Sn₃GeS₄ (space group #6), with the lattice vectors of Sn₃GeSe₄; r2SCAN+rVV10; mean distance to the nearest neighbour: 2.558 Å; mean distance from the S site to its 3 nearest neighbours: 2.613 Å
TiIrZnAl (space group F-43m); MS0; energy of formation: -0.73 eV/atom
LiVOsPb (space group F-43m); MS-PBEl; hole mass (harmonic mean over directions): 0.527 m_e
Zn₂SeTe (space group #166), with the lattice vectors of Sn₂SeTe; HSE06 hybrid DFT; density of states within about 0.2 eV of the Fermi level: 0.799 states/eV per atom
MgAg₂Al₂ (space group #12), under biaxial strain of +3.6% in the (001) plane; HSE06 hybrid DFT; volume: 18.4 Å³/atom
TaNbCN (space group #160); PBEsol+SOC (remark: doubtful: it includes the strain energy of another functional's geometry); energy of formation: -0.93 eV/atom
BaAg₃Si (space group #160); DFT (PBEsol); energy of formation: -0.19 eV/atom
LiCaScF6 (space group P3); HSE06 hybrid DFT; lowest optical phonon at the zone centre (negative if imaginary): 105.7 cm⁻¹
CaRuPdIn (space group F-43m); r2SCAN meta-GGA; energy of formation: -0.23 eV/atom
Ca₂LaAl₉ (space group #166); DFT-LDA; energy of formation: -0.34 eV/atom
MgCdZn₂O₄ (space group #25); HSE06 hybrid DFT; computed band gap: 2.32 eV
Ti₂In (space group #63), -2.25% biaxial strain in (001), no Poisson relaxation; DFT (PBEsol); lowest optical phonon at the zone centre (negative if imaginary): 27.98 cm⁻¹
Sc₂HfIn (space group #123); MACE-MPA-0 (machine-learned potential); highest zone-centre vibration of the computed cell: 214.8 cm⁻¹
Pd₂AgAl (space group #123); HSE06 hybrid DFT; density of states within about 0.2 eV of the Fermi level: 0.234 states/eV per atom; mean Fermi velocity: 11.10 10⁵ m/s
MoAgNi2 (space group I4/mmm); rev-vdW-DF2; energy of formation: 0.26 eV/atom
HfTa₃C₂As₂ (space group #156); HSEsol+SOC; computed band gap: 0.00 eV
CaZn₂GaSi (space group #119), with the lattice vectors of CaZn₂AlSi; r2SCAN meta-GGA; resistivity times mean free path, ρλ (along c): 122.0 10⁻¹⁶ Ω m²
HgGaAsTe (space group #8); mBEEF; density of states within about 0.4 eV of the Fermi level: 0.087 states/eV per atom
Zr2PbGeS6Se2 (space group Cm); r2SCAN+D3(BJ); mean distance from Ge to its 3 nearest neighbours: 2.411 Å; mean distance from Pb to its 3 nearest neighbours: 2.640 Å
CsBi2F7 (space group Cmmm); r2SCAN meta-GGA (remark: without LO-TO splitting); top optical phonon: 451 cm-1
Ba₂SrPbSe₄ (space group #10); r2SCAN meta-GGA; lattice constant a: 7.870 Å; lattice constant b: 4.556 Å; lattice constant c: 7.896 Å; density: 5.508 g/cm³; mean distance to the nearest neighbour: 3.190 Å; β of the conventional cell: 109.5 °
NiAu₄In (space group #123); HSE06 hybrid DFT; volume: 17.0 Å³/atom
Au₂ZnSiS₄ (space group #82); DFT (PBEsol) (remark: doubtful); mean electronic relative permittivity: 9.669; long-wavelength refractive index (mean over directions): 3.110
Fr₂NbSeCl₅ (space group #107), +3% [001] uniaxial strain, lateral dimensions fixed; DFT (PBEsol); lowest optical phonon at the zone centre (negative if imaginary): 30.11 cm⁻¹; mean electronic relative permittivity: 3.508; long-wavelength refractive index (mean over directions): 1.873; birefringence (extraordinary less ordinary index): 0.086